compound	space group	system	theory	volume per atom [Å³/atom]
Ga₃InSe₃Te	P3m1	under 1.5 GPa pressure	PBE+D3(BJ)	25.8